Calculated properties

PW6B95-D3(BJ)//ωB97X-D3(BJ) run on the gas-phase abstraction SiH2Cl2 + CH3 → SiHCl2 + CH4 (remark: the same calculation in ωB97M-V missed its lab check on activation energies) finished: enthalpy of activation at 298 K (doublet pathway, from separated reactants) = 15.1 kJ/mol
PBE0-D3(BJ)//ωB97X-D3(BJ) run on gas-phase reaction Si(CH3)2(N(CH3)2)2 + Si(OH)(OSiH3)3 → Si(OH)(CH3)2(N(CH3)2) + Si(OSiH3)3(N(CH3)2), second reactant: a molecular model of a lone silanol; surface modeled: silica (remark: not checked against measurements) finished: ΔH‡ (298 K, singlet path, vs. separated reactants) = 69.4 kJ/mol
ωB97M-V//PBE0-D3(BJ) run on the gas-phase reaction Te(OEt)2 → TeH(OEt) + MeCHO (remark: not checked against measurements) finished: ΔH^‡(298 K), single step = 187.9 kJ/mol, one-step Gibbs energy of the transition state relative to the reactants at 298 K and 1 bar = 187 kJ/mol, one-step Gibbs energy of the transition state relative to the reactants at 500 K and 1 bar = 187 kJ/mol, one-step Gibbs energy of the transition state relative to the reactants at 700 K and 1 bar = 186 kJ/mol
r2SCAN-D4//ωB97X-D3(BJ) run on gas-phase ligand-exchange reaction IrCl3 + Zn(C2H5)2 → Ir(C2H5)Cl2 + Zn(C2H5)Cl (remark: not checked against measurements; strong spin-orbit coupling is left out) finished: H(TS) − H(separated reactants) at 298 K on the triplet (S = 1) surface = -63.0 kJ/mol
ωB97M-V//ωB97X-D3(BJ) run on gas-phase reaction HCl + Si(OSiH3)3 → H + SiCl(OSiH3)3, second reactant: a molecular model of an E′ centre, which is a threefold Si with an unpaired electron; surface modeled: silica (remark: not checked against measurements) finished: enthalpy of activation at 298 K (doublet pathway, from separated reactants) = 34.1 kJ/mol
PBE0-D3(BJ) run on gas-phase reaction SbH2(vinyl) → SbH + C2H4 (remark: not checked against measurements; the products need a change of spin) finished: ΔH^‡(298 K), single step = 129.6 kJ/mol, one-step entropy change on activation at 298 K and 1 bar = -4 J/(mol K)
CCSD(T)//PBE0-D3(BJ) run on gas-phase reaction SiHCl3 → SiCl2 + HCl (remark: not checked against measurements) finished: ΔH^‡(298 K), single step = 292.2 kJ/mol
PW6B95-D3(BJ)//ωB97X-D3(BJ) run on the gas-phase protolysis MoBr4 + HI → MoBr3I + HBr (remark: the same calculation in ωB97M-V missed its lab check on activation energies) finished: H(TS) − H(separated reactants) at 298 K on the triplet (S = 1) surface = 47.3 kJ/mol
PW6B95-D3(BJ)//ωB97X-D3(BJ) run on the gas-phase reaction HfCl4 + HOSiH2OSiH2OH → Hf(OSiH2OSiH2OH)Cl3 + HCl, path: direct proton transfer from the second OH; second reactant: a molecular model of a pair of neighbouring silanols; surface modeled: silica (remark: not checked against measurements; the saddle lies below the separated products) finished: ΔH‡ (298 K, singlet path, vs. separated reactants) = -64.2 kJ/mol
PBE0-D3(BJ)//ωB97X-D3(BJ) (ωB97X-V for some structures) run on gas-phase reaction of W(CO)5 with SiH2Cl2 giving the oxidative-addition product W(SiH2Cl)Cl(CO)5 (remark: the same calculation in ωB97M-V missed its lab check on activation energies) finished: ΔH‡ (298 K, singlet path, vs. separated reactants) = -5.1 kJ/mol
ωB97M(2)//PBE0-D3(BJ) run on gas-phase reaction ZnCl(OEt) → ZnHCl + MeCHO (remark: not checked against measurements) finished: ΔH^‡(298 K), single step = 144.7 kJ/mol
PBE0-D3(BJ)//ωB97X-D3(BJ) run on the gas-phase ligand exchange PtCl2(CO)2 + BH3 → PtHCl(CO)2 + BH2Cl (remark: not checked against measurements) finished: ΔH‡ (298 K, singlet path, vs. separated reactants) = -29.5 kJ/mol